Simulation summary

Formula & System & Method & Defect formation enthalpy with the Fermi energy at midgap [eV] \\
\hline
orthorhombic Ru$_{2}$Si$_{3}$ & silicon-site carbon, site 8d at 0.13 0.4 0.4, in the growth that favours it most & r²SCAN with HSE06 band edges & 3.35 \\